Simulation summary

crystal  space group  system  functional  result
Pb4SSe2Te  Pmm2, orthorhombic  -  DFT-PBEsol  lattice parameter a 4.345 Å; unit-cell parameter b 12.27 Å; cell length c 4.369 Å; volumetric mass density 8.174 g/cm^3; average distance from each atom to its closest neighbor 2.977 Å; shortest bond length from Pb to its first coordination sphere 2.895 Å
GeO2Pt  P4mm, tetragonal  -  rev-vdW-DF2  cell volume per atom 14 A^3/atom
Li2NbO6Sb  R-3, rhombohedral  -  DFT-PBEsol  volumetric mass density 5.125 g/cm^3; average distance from each atom to its closest neighbor 1.972 Å; lattice parameter a 5.150 Å; cell length c 13.73 Å; mean bond length between the Sb site and its 6 nearest neighbours 1.988 Å
Sr2HfSnO6  I4/m  +3% biaxial strain in the (001) plane, other dimensions held  DFT-PBE  theoretical min. direct gap 3.581 eV